{"compound": "cubic Hf2MnIr", "space_group": "Fm-3m, #225", "method": "DFT-r2SCAN", "permittivity at 633 nm (ε1)": 11, "permittivity at 633 nm (ε2)": 21}